DFT results

When SnSiGe2 (space group P3m1) (biaxial ε_∥ = +0.8%, (0001) plane) is calculated with DFT-LDA, the volume is 25 Å³/atom. When HfSeS (space group P-3m1) (biaxial ε_∥ = -1.5%, (0001) plane) is calculated with DFT-LDA, the calculated band gap is 0.0 eV. When SnTiO4 (space group Pnc2) is calculated with rSCAN (remark: doubtful), the mean electron mass is 1.50 m_e. When ReMoS4 (space group P-3m1) is calculated with BLYP, the density of states within about 0.4 eV of the Fermi level is 0.456 states/eV per atom. When VW3S8 (space group Pmm2) (shear strain of +3.6% between the [001] and [100] directions) is calculated with DFT (PBE), the density of states within about 0.4 eV of the Fermi level is 0.235 states/eV per atom. When V6As5P (space group P-62m) (at 1.5 GPa) is calculated with DFT (PBEsol), the change in volume is -0.991 %. When Nb3Zr2CN4 (space group Immm) is calculated with DFT (PBEsol), the density of states within about 0.2 eV of the Fermi level is 0.403 states/eV per atom. We ran AM05 on Sn2SrCaO6 (space group P4/mmm) (under an applied pressure of 1.5 GPa) (remark: doubtful) and found that its hole mass (harmonic mean over directions) is 1.027 m_e. When RuTe2 (space group Pa-3) (+2% biaxial strain in the (001) plane) is calculated with DFT (PBE), the density is 8.480 g/cm³, the mean distance to the nearest neighbour is 2.682 Å, the shortest distance from Ru to its first shell of neighbours is 2.682 Å, the longest distance from Ru to its first shell of neighbours is 2.720 Å and the strain normal to the (001) plane is -0.718 %. Measurements on unstrained RuTe2 (pyrite, Pa-3) find a density of 9.066 g/cm³. When Ge2STe (space group Cm) (biaxial ε_∥ = -1%, (100) plane) is calculated with DFT (PBEsol) (remark: doubtful), the hole mass (harmonic mean over directions) is 0.087 m_e. We ran PET-OMat-S+D3(BJ) (machine-learned potential) on MoSTe (space group R3m) (biaxial ε_∥ = +3.6%, (0001) plane) (remark: without LO-TO splitting) and found that its top optical phonon is 399 cm-1. We ran MACE-MPA-0 (machine-learned potential) on AlIn2As3 (space group Cm) (ordered Cm structure) and found that its shear modulus (Hill average) is 23.99 GPa, its Young's modulus (Hill average) is 63.32 GPa, its highest zone-centre vibration of the computed cell is 327.8 cm⁻¹ and its energy relative to the Imm2 order is 7.676 meV/atom.